{"formula": "ZrNbTa₂Si₂", "sg": "Amm2", "case": "at p = 6 GPa", "xc": "PBE", "density of electronic states g(E) within roughly 0.2 eV on either side of the Fermi level [states/eV per atom]": 0.682}
{"formula": "Y₂ScAlO₆", "sg": "P6̄m2", "xc": "MACE-MPA-0 (machine-learned potential)", "remark": "without LO-TO splitting", "highest-frequency Γ mode without LO–TO splitting [1/cm]": 812}
{"formula": "TiSi₄C₅", "sg": "P3m1", "xc": "GFN1-xTB (tight binding)", "calculated lowest direct bandgap [eV]": 0.880}
{"formula": "Al₅B₂P₇", "sg": "Imm2", "xc": "GFN1-xTB (tight binding)", "remark": "without LO-TO splitting", "highest-frequency Γ mode without LO–TO splitting [1/cm]": 565}